DFT results

formula & case & theory & remark & shortest yttrium–hydrogen distance, from the molecule to an inhibitor [Å] & height of the precursor Y atom above the topmost heavy atom of the undisturbed layer [Å] & net charge of the adsorbed molecule by Bader charge analysis [e] \\
\hline
amorphous HfO2 with 6.7 OH per nm² & tris(methylcyclopentadienyl)yttrium adsorbed on a full inhibitor layer of aniline (bound by aniline + OH* → C6H6N* + H2O; 4.2 per nm²), 1.19 nm² cell & r²SCAN+rVV10 & one patch of a glass that a learned potential made & 3.10 & 1.7 & 0.00 \\